{"compound": "monoclinic CaCoP", "space_group": "No. 12", "method": "r²SCAN", "electrons per atom (filled shells, Co 3d)": 8.1, "band centre from the Fermi level (filled shells, Co 3d) [eV]": -1.81, "electrons per atom (filled shells, P 3p)": 4.2, "band centre from the Fermi level (filled shells, P 3p) [eV]": -3.95}
{"compound": "α-LiBi", "method": "r²SCAN", "electrons per atom (filled shells, Bi 6s)": 1.8, "band centre from the Fermi level (filled shells, Bi 6s) [eV]": -10.84, "electrons per atom (filled shells, Bi 6p)": 3.7, "band centre from the Fermi level (filled shells, Bi 6p) [eV]": -2.52}
{"compound": "tetragonal Ti5ZnIn4", "space_group": "No. 123", "method": "r²SCAN", "electrons per atom (filled shells, Ti 3d)": 3.0, "band centre from the Fermi level (filled shells, Ti 3d) [eV]": -1.39, "electrons per atom (filled shells, Zn 3d)": 9.9, "band centre from the Fermi level (filled shells, Zn 3d) [eV]": -7.35, "electrons per atom (filled shells, In 5s)": 1.1, "band centre from the Fermi level (filled shells, In 5s) [eV]": -6.36}
{"compound": "NbFeAl", "space_group": "Amm2", "method": "r²SCAN", "electrons per atom (filled shells, Nb 4d)": 4.3, "band centre from the Fermi level (filled shells, Nb 4d) [eV]": -1.98, "electrons per atom (filled shells, Fe 3d)": 6.7, "band centre from the Fermi level (filled shells, Fe 3d) [eV]": -2.57, "electrons per atom (filled shells, Al 3p)": 2.4, "band centre from the Fermi level (filled shells, Al 3p) [eV]": -3.38}
{"compound": "tetragonal CsK2FeH6", "space_group": "No. 139", "method": "r²SCAN", "electrons per atom (filled shells, Cs 5p)": 6.0, "band centre from the valence band top (filled shells, Cs 5p) [eV]": -9.98, "electrons per atom (filled shells, K 3p)": 6.0, "band centre from the valence band top (filled shells, K 3p) [eV]": -14.86, "electrons per atom (filled shells, Fe 3d)": 6.9, "band centre from the valence band top (filled shells, Fe 3d) [eV]": -1.43}
{"compound": "hexagonal Li6MnSe4", "space_group": "No. 186", "method": "r²SCAN", "electrons per atom (filled shells, Mn 3d)": 5.4, "band centre from the valence band top (filled shells, Mn 3d) [eV]": -2.46, "electrons per atom (filled shells, Se 4p)": 5.3, "band centre from the valence band top (filled shells, Se 4p) [eV]": -2.09}
{"compound": "MnPt2Au", "space_group": "I4/mmm", "method": "r²SCAN", "electrons per atom (filled shells, Mn 3d)": 5.4, "band centre from the Fermi level (filled shells, Mn 3d) [eV]": -2.99, "electrons per atom (filled shells, Pt 5d)": 9.1, "band centre from the Fermi level (filled shells, Pt 5d) [eV]": -2.89, "electrons per atom (filled shells, Au 5d)": 9.7, "band centre from the Fermi level (filled shells, Au 5d) [eV]": -4.58}
{"compound": "clinohedrite (CaZnSiO4·H2O)", "method": "r²SCAN", "electrons per atom (filled shells, O 2p)": 5.2, "band centre from the valence band top (filled shells, O 2p) [eV]": -2.52}
{"compound": "EuGdCuS3", "space_group": "Cmcm", "method": "r²SCAN", "electrons per atom (filled shells, Eu 5d)": 1.4, "electrons per atom (filled shells, Eu 4f)": 6.9, "band centre from the valence band top (filled shells, Eu 4f) [eV]": -0.06, "electrons per atom (filled shells, Gd 5d)": 1.9, "electrons per atom (filled shells, Gd 4f)": 7.1, "band centre from the valence band top (filled shells, Gd 4f) [eV]": -5.80}
{"compound": "Y4Pd2Zn", "space_group": "R-3m", "method": "r²SCAN", "electrons per atom (filled shells, Y 4d)": 2.1, "band centre from the Fermi level (filled shells, Y 4d) [eV]": -1.91, "electrons per atom (filled shells, Pd 4d)": 9.2, "band centre from the Fermi level (filled shells, Pd 4d) [eV]": -3.58, "electrons per atom (filled shells, Zn 3d)": 9.9, "band centre from the Fermi level (filled shells, Zn 3d) [eV]": -7.32}
{"compound": "monoclinic CsC4O3SF9", "space_group": "No. 4", "method": "r2SCAN+rVV10", "electrons per atom (filled shells, S 3p)": 1.6, "band centre from the valence band top (filled shells, S 3p) [eV]": -6.08, "electrons per atom (filled shells, F 2p)": 5.2, "band centre from the valence band top (filled shells, F 2p) [eV]": -5.45}
{"compound": "monoclinic CsV3[BP2O8(OH)2]2·2H2O", "space_group": "No. 12", "method": "r2SCAN+U", "electrons per atom (filled shells, B 2p)": 1.1, "band centre from the valence band top (filled shells, B 2p) [eV]": -8.00, "electrons per atom (filled shells, P 3p)": 1.1, "band centre from the valence band top (filled shells, P 3p) [eV]": -6.90, "electrons per atom (filled shells, O 2p)": 5.0, "band centre from the valence band top (filled shells, O 2p) [eV]": -4.93}